Simulation summary

r²SCAN+SOC gives a (100) slab of V$_7$Pt [I4/mmm, #139] (8.4 Å thick layer) (remark: doubtful: it includes the strain energy of another functional's geometry) a surface formation energy of 2.8 J m⁻².

HSE06 predicts that the (11-20) surface of Fe5Co [P-3m1] (5.9 Å film) (remark: doubtful: it includes the strain energy of another functional's geometry) has a surface formation energy of 2.2 J m⁻².

HSE06 predicts that a (311) slab of Pd [Fm-3m, #225] (8.2 Å thick layer) (remark: doubtful: it includes the strain energy of another functional's geometry) has a surface formation energy of 1.6 J m⁻². Measurements on Pd (fcc, Fm-3m) find a mean surface energy of 2.1 J/m².

r²SCAN+SOC predicts that a (110) slab of Hf$_3$MoRu$_2$ [P4/mmm, #123] (11.4 Å thick layer) (remark: doubtful: it includes the strain energy of another functional's geometry) has a surface formation energy of 2.5 J m⁻².